Calculated properties

Compound  Symmetry  Case  Method  Remark  Ionization potential [eV]  measured
tungsten molybdenum selenide WMoSe$_{4}$  Cc, no. 9  2D sheet, 1 layer  LDA  -  5.4  -
hafnium titanate (HfTiO$_{4}$)  C2/m, no. 12  (110) slab, 7.2 Å film  PBE+U  -  7.3  -
Sn$_{3}$SSe$_{5}$  Cm, no. 8  2D sheet, 1 layer  r²SCAN+rVV10  doubtful  6.3  -
m-zirconium oxide(010) slab  -  13.1 Å film  r²SCAN  -  3.7  -
MoWSTe$_{3}$  Pmc2$_{1}$, no. 26  2D sheet, 1 layer  PBEsol  doubtful  4.7  -
SiGeN2O  P21  (100) surface, 4.8 Å film  HSE06@PBE  -  7.8  -
indium gallium antimonide In$_{2}$GaSb$_{3}$  I$\bar{4}$m2, no. 119  (100) slab, 4.6 Å film  HSE06  -  5.2  -
Si$_{2}$GeSn(11$\bar{2}$0) slab  P3m1, no. 156  6.1 Å film, hydrogen-capped  PBE  -  5.0  -
B$_{4}$N$_{3}$P(010) slab  Cm, no. 8  5.4 Å film  MS2  -  5.9  -
Zn$_{3}$MgS$_{2}$Se$_{2}$(11$\bar{2}$0) slab  P3m1, no. 156  10.0 Å film  PW91  -  5.9  -
wurtzite mercuric telluride(10$\bar{1}$0) slab  P6$_{3}$mc, no. 186  16.0 Å film  PBEsol  -  4.9  HgTe (F-43m): ionisation energy = 5.5 eV (photoelectric threshold)
wurtzite InN  P63mc  (11-20) surface, 7.1 Å film  HSE06+D3(BJ)  -  5.9  -
ZrSiC$_{2}$(10$\bar{1}$0) slab  P6$_{3}$mc, no. 186  5.7 Å film  PBE  -  3.0  -
InBi  -  (110) film, about 10 Å thick, with As for the outermost Bi  PBE  -  4.6  -
Sc2InN3  P-3m1  (10-10) surface, 14.0 Å film  HSE06  -  4.0  -
AgO4I  I-42m  (100) surface, 13.0 Å film  HSE06  doubtful: the step to a band edge, which was taken from another method's bands, may not hold here  7.7  -
indium aluminum nitride InAlN$_{2}$  I$\bar{4}$2d, no. 122  (110) slab, 5.0 Å film  rev-vdW-DF2  -  5.2  -
hexagonal Na3Sb  P63/mmc  (0001) surface, 19.1 Å film  HSE06@PBE  -  3.2  Na3Sb (P63/mmc): ionisation energy = 3.1 eV (film, photoelectric threshold energy, photoemission threshold)
sodium tantalum oxide (NaTaO$_{3}$)  R3c, no. 161  (11$\bar{2}$0) slab, 8.2 Å film  PBE0@PBE  -  8.1  -
RbInS2  I-42d  (110) surface, 10.4 Å film  LDA  -  5.3  -
Sb$_{4}$S$_{3}$Te$_{3}$  -  2D sheet  HSE06  doubtful  6.0  -
beta-MgCl2  P-3m1  sheet, 1 layer  LDA  -  8.4  -
Ga4AlP5  -  (100) film, about 9 Å thick ({310} on the underlying cubic axes), with B for the outermost Ga  RPBE+D3+SOC  -  5.4  -
magnesium zinc oxide Mg$_{4}$ZnO$_{5}$  Immm, no. 71  (010) slab, 8.4 Å film  PBEsol  -  5.0  -
hafnium zirconium platinum sulfide Hf$_{2}$ZrPtS$_{8}$  -  2D sheet  PBEsol  -  6.2  -
rhombohedral GeBiSbTe4  R3m  two-dimensional crystal, 1 layer  optB88-vdW  doubtful  5.5  -
gallium monosulfide (GaS)  -  As substituting for S (As$_{\mathrm{S}}$) in a sheet, under +1.2% of biaxial strain in its plane, 12.5% As  AM05  doubtful  5.5  -
BiSbTe3  R3m  sheet, 1 layer  HSE06@PBE  doubtful  5.3  -
potassium sodium hydride KNaH$_{2}$  P4/mmm, no. 123  (110) slab, 7.7 Å film  optB88-vdW  -  3.8  -
Bi$_{4}$Sb$_{2}$Te$_{9}$  C2/m, no. 12  2D sheet, 1 layer  HSE06@PBE  -  5.3  -
SnSb$_{2}$Te$_{4}$  R$\bar{3}$m, no. 166  2D sheet, 2 layers  rev-vdW-DF2  -  4.9  -
chalcopyrite copper indium disulfide(110) slab  -  3.9 Å film  PBEsol  -  5.4  CuInS2 (I-42d): ionisation energy = 5.05 eV